Calculated properties

compound  case  theory  remark  result
the product complex of the gas-phase silylation Mo(CH2CHCH2)Cp(CO)2 + SiH4 → Mo(SiH3)Cp(CO)2 + CH3CHCH2  singlet  ωB97X-D3(BJ)  -  Mo–C separation for the bond that undergoes scission in the reaction 2.29 Å; Mayer bond order of the Mo–C bond broken in the reaction 1.28; H–Si separation for the bond that undergoes scission in the reaction 2.70 Å; Mayer bond order of the H–Si bond broken in the reaction 0.00; distance between the Mo and Si atoms that become bonded in the reaction 2.53 Å; Mo–Si Mayer BO (bond made in the reaction) 0.75
the reactant complex of the gas-phase reaction MoH2Cp2 + Si(OH)4 → MoH2(OSi(OH)3)Cp + CpH  singlet; second reactant: a molecular model of a silanol, in a model with no Si-H; surface modeled: silica  ωB97X-D3(BJ)  -  Mo–C separation for the bond that undergoes scission in the reaction 2.23 Å; Mayer bond order of the Mo–C bond broken in the reaction 2.46; H–O separation for the bond that undergoes scission in the reaction 0.98 Å; Mayer bond order of the H–O bond broken in the reaction 0.87; distance between the Mo and O atoms that become bonded in the reaction 3.69 Å; Mo–O Mayer BO (bond made in the reaction) 0.00
gas-phase protolysis MoH2Cp2 + N2H4 → MoH2(NH2NH)Cp + CpH  -  ωB97X-D3(BJ)  -  internuclear separation of the reacting Mo–C bond in the first reactant 2.22 Å; Mayer bond order of the first reactant's reacting molybdenum–carbon bond 2.41; Hirshfeld partial charge on the Mo atom of the first reactant 0.35 e; r(H-N) for the reacting bond of reactant 2 1.02 Å; Mayer bond order of the reacting H-N bond in the second reactant 0.99
the gas-phase reaction Mo(MeCp)(CO)2(NO) + C6H5OH → Mo(OC6H5)(CO)2(NO) + MeCpH  second reactant: a molecular model of a phenolic hydroxyl; surface modeled: an oxidised carbon mask, or a resist; MeCpH: 1-methylcyclopentadiene  ωB97X-D3(BJ)  -  internuclear separation of the reacting Mo–C bond in the first reactant 2.33 Å; Mayer bond order of the first reactant's reacting molybdenum–carbon bond 1.75; Hirshfeld partial charge on the Mo atom of the first reactant 0.35 e; r(H-O) for the reacting bond of reactant 2 0.96 Å; Mayer bond order of the reacting H-O bond in the second reactant 0.96
homogeneous gas reaction in which MoOF$_4$ and Al(CH$_3$)$_3$ swap ligands to yield MoO(CH$_3$)F$_3$ and Al(CH$_3$)$_2$F  -  ωB97X-D3(BJ)  -  length of the new molybdenum–carbon bond in the first reaction product 2.11 Å; Mo-C Mayer BO (bond formed, product 1) 1.09; Hirshfeld charge of Mo in the first product 1.04 e; Al–F internuclear separation for the new bond in the second-listed product 1.67 Å; Al-F Mayer BO (bond formed, product 2) 1.06; partial atomic charge of aluminum in the second product (Hirshfeld method) 0.65 e
gaseous Mo(CO)4(PF3)⁻  doublet, anion of: tetracarbonyl(trifluorophosphine)molybdenum  ωB97X-D3(BJ)  -  Mo–C distance (center to ligand) 2.028 Å; Mo–P distance 2.204 Å; C-Mo-C bond angle (min.) 89 degrees; largest C–Mo–C bond angle 172 degrees; minimum C-Mo-P angle 93 degrees; maximum C-Mo-P angle 95 degrees
the gas-phase ligand exchange MoOCl4 + Al(C2H5)3 → MoO(C2H5)Cl3 + Al(C2H5)2Cl  -  ωB97X-D3(BJ)  -  length of the new molybdenum–carbon bond in the first reaction product 2.16 Å; Mo-C Mayer BO (bond formed, product 1) 1.00; Hirshfeld charge of Mo in the first product 0.80 e; Al–Cl internuclear separation for the new bond in the second-listed product 2.11 Å; Al-Cl Mayer BO (bond formed, product 2) 1.14; partial atomic charge of aluminum in the second product (Hirshfeld method) 0.56 e
gas-phase ligand exchange Mo(CH2CHCH2)Cp(CO)2 + AlCl3 → Mo(CH2CHCH2)Cl(CO)2 + AlCpCl2  -  ωB97X-D3(BJ)  -  internuclear separation of the reacting Mo–C bond in the first reactant 2.29 Å; Mayer bond order of the first reactant's reacting molybdenum–carbon bond 1.94; Hirshfeld partial charge on the Mo atom of the first reactant 0.38 e; r(Al-Cl) for the reacting bond of reactant 2 2.07 Å; Mayer bond order of the reacting Al-Cl bond in the second reactant 1.27; q(Al) (Hirshfeld, second reactant) 0.54 e
gaseous MoMeF4  name: tetrafluoro(methyl)molybdenum  ωB97X-D3(BJ)  -  Mo–C distance 2.052 Å; shortest central atom–ligand distance d(Mo–F) 1.808 Å; maximum Mo–F distance (central atom to ligand) 1.881 Å; minimum C-Mo-F angle 89 degrees; maximum C-Mo-F angle 111 degrees; F-Mo-F bond angle (min.) 90 degrees
gaseous MoMeCl⁻  sextet, anion of: chloro(methyl)molybdenum  ωB97X-D3(BJ)  -  Mo–C distance 2.248 Å; Mo–Cl distance 2.491 Å; C–Mo–Cl angle 180 degrees
gaseous Mo(vinyl)F5  -  PBE0-D3(BJ)  -  d(Mo-C), centre to ligand 2.103 Å; d(Mo-F), centre to ligand 1.839 Å; central Mo atomic charge from intrinsic atomic orbitals 2.17 e; net Bader charge on the Mo center 2.96 e
gaseous Mo(CO)(PMe3)⁺  sextet, cation of: carbonyl(trimethylphosphine)molybdenum  ωB97X-D3(BJ)  -  Mo–C distance (center to ligand) 2.235 Å; Mo–P distance 2.567 Å; C–Mo–P angle 180 degrees
gaseous Mo(CO)(NH3)  name: ammine(carbonyl)molybdenum  ωB97X-D3(BJ)  -  Mo–C distance 1.968 Å; Mo–N distance 2.334 Å; C–Mo–N angle 180 degrees
gaseous MoMeCl3  name: trichloro(methyl)molybdenum  ωB97X-D3(BJ)  -  Mo–C distance 2.060 Å; Mo–Cl distance (center to ligand) 2.235 Å; C–Mo–Cl angle 104 degrees; Cl-Mo-Cl bond angle (min.) 114 degrees; largest Cl–Mo–Cl bond angle 115 degrees
transition state of the gas-phase protolysis Mo(CH2CHCH2)Cp(CO)2 + HCOOH → Mo(CH2CHCH2)(HCOO)(CO)2 + CpH  on the singlet potential energy surface  ωB97X-D3(BJ)  -  d(Mo–C) of the breaking bond 2.50 Å; order of the breaking molybdenum-carbon bond from Mayer analysis 0.65; d(H–O) of the breaking bond 1.19 Å; order of the breaking hydrogen-oxygen bond from Mayer analysis 0.46; forming Mo–O bond length 2.30 Å; Mo–O Mayer bond order (forming bond) 0.62
gaseous Mo(C6H6)2  -  PBE0-D3(BJ)  -  d(Mo-C), centre to ligand 2.266 Å; central Mo atomic charge from intrinsic atomic orbitals 0.38 e; net Bader charge on the Mo center 0.94 e
gaseous MoCp2⁻  doublet, anion of: bis(cyclopentadienyl)molybdenum  ωB97X-D3(BJ)  -  Mo–C distance (center to ligand) 2.249 Å; angle between the Mo–Cp centroid vectors 180 degrees
the gas-phase protolysis MoH2Cp2 + HI → MoH2CpI + CpH  -  ωB97X-D3(BJ)  -  internuclear separation of the reacting Mo–C bond in the first reactant 2.22 Å; Mayer bond order of the first reactant's reacting molybdenum–carbon bond 2.41; Hirshfeld partial charge on the Mo atom of the first reactant 0.35 e; r(H-I) for the reacting bond of reactant 2 1.61 Å; Mayer bond order of the reacting H-I bond in the second reactant 0.99
gaseous Mo(nPr)F5  -  PBE0-D3(BJ)  -  d(Mo-C), centre to ligand 2.135 Å; d(Mo-F), centre to ligand 1.837 Å; central Mo atomic charge from intrinsic atomic orbitals 2.16 e; net Bader charge on the Mo center 2.91 e
gaseous MoMeCl2⁺  triplet, cation of: dichloro(methyl)molybdenum  ωB97X-D3(BJ)  -  Mo–C distance 2.030 Å; Mo–Cl distance (center to ligand) 2.159 Å; C–Mo–Cl angle 109 degrees; angle subtended at Mo by two Cl atoms 130 degrees
gaseous Mo(CO)(PH3)  name: carbonyl(phosphine)molybdenum  ωB97X-D3(BJ)  a ground state's spin is unsure; the neutral has a lower form  Mo–C distance 1.863 Å; Mo–P distance 2.316 Å; C–Mo–P angle 78 degrees
gas-phase ligand exchange MoCp(CO)2(NO) + AlH3 → MoH(CO)2(NO) + AlH2Cp  -  ωB97X-D3(BJ)  -  internuclear separation of the reacting Mo–C bond in the first reactant 2.34 Å; Mayer bond order of the first reactant's reacting molybdenum–carbon bond 1.78; Hirshfeld partial charge on the Mo atom of the first reactant 0.36 e; r(Al-H) for the reacting bond of reactant 2 1.59 Å; Mayer bond order of the reacting Al-H bond in the second reactant 0.95; q(Al) (Hirshfeld, second reactant) 0.49 e
gas-phase protolysis MoCp(CO)2(NO) + HCl → MoCl(CO)2(NO) + CpH  -  ωB97X-D3(BJ)  -  internuclear separation of the reacting Mo–C bond in the first reactant 2.34 Å; Mayer bond order of the first reactant's reacting molybdenum–carbon bond 1.78; Hirshfeld partial charge on the Mo atom of the first reactant 0.36 e; r(H-Cl) for the reacting bond of reactant 2 1.28 Å; Mayer bond order of the reacting H-Cl bond in the second reactant 0.99
gas-phase ligand exchange Mo(CH2CHCH2)Cp(CO)2 + AlCl3 → MoCpCl(CO)2 + Al(CH2CHCH2)Cl2  -  ωB97X-D3(BJ)  -  internuclear separation of the reacting Mo–C bond in the first reactant 2.20 Å; Mayer bond order of the first reactant's reacting molybdenum–carbon bond 1.98; Hirshfeld partial charge on the Mo atom of the first reactant 0.38 e; r(Al-Cl) for the reacting bond of reactant 2 2.07 Å; Mayer bond order of the reacting Al-Cl bond in the second reactant 1.27; q(Al) (Hirshfeld, second reactant) 0.54 e